Simulation summary

KCN5O2 (Cc)
functional: DFT (LDA)
remark: doubtful: it includes the strain energy of another functional's geometry
formation energy: -0.55 eV/atom

CaRhIn4 (No. 51), Sn-on-In substitution (next to 2 Ca, 8 In and 2 Rh), 1/16 substitution
functional: DFT (r2SCAN)
density of states within about 0.4 eV of the Fermi level: 0.221 states/eV per atom

Y3RhAgPdGa3 (No. 174)
functional: optPBE-vdW
formation energy: -0.74 eV/atom

BaPdSi3 (No. 107), (100) facet, film thickness 4.4 Å
functional: AM05
work function: 3.07 eV

MgCdS2 (No. 115), (100) facet, film thickness 18.3 Å
functional: DFT (PBEsol)
ionization energy: 6.14 eV

La6BiSb3Te2 (No. 2), neutral La vacancy (next to 3 Sb and 3 Te), 36 atoms per supercell, pure elements as reference
functional: PET-OMAD-S (machine-learned potential)
formation energy: 2.72 eV

AuCu2Sn3 (P-3m1), (10-10) surface, 7.3 Å film
functional: hybrid DFT (HSE06)
remark: doubtful: it includes the strain energy of another functional's geometry
surface energy: 0.79 J/m2

TiSiGe (Fdd2)
functional: SCAN
density of states within about 0.4 eV of the Fermi level: 0.355 states/eV per atom